Q: What does r²SCAN give for a Ni dopant on a Ga site in ordered Ga0.75Al0.25P (space group P-43m, cubic) (chemically ordered alloy)?
A: The Q_Bader(Ni), q = 0 is 0.45 e, the Q_Bader(Ni), q = -1 is 0.43 e and the Q_Bader(Ni), q = -2 is 0.25 e.

Task: estimate the r²SCAN result for a Ni dopant on a Ti site in anatase (TiO2).
Answer: Q_Bader(Ni), q = +4 1.60 e

Task: estimate the r2SCAN+rVV10 result for a top Ni atom (originally bonded to 5 F) carrying 1 I (the surface has 1 F fewer) on NiF2(110) (1.20 nm² cell).
Answer: Bader charge of the Ni atom 1.39 e, outward atomic displacement of Ni 0.03 angstrom, length of the shortest bond between Ni and a surface atom 1.99 angstrom and number of bonds still linking the Ni atom to the surface 5

Task: estimate the r2SCAN+rVV10 result for interstitial Ni in zinc-blende InSb (space group F-43m).
Answer: Q_Bader(Ni), q = +1 -0.01 e and Q_Bader(Ni), q = 0 -0.14 e

Task: estimate the r2SCAN+rVV10 result for interstitial Ni in γ-InSe (space group R3m).
Answer: Q_Bader(Ni), q = +1 0.03 e and Q_Bader(Ni), q = 0 -0.11 e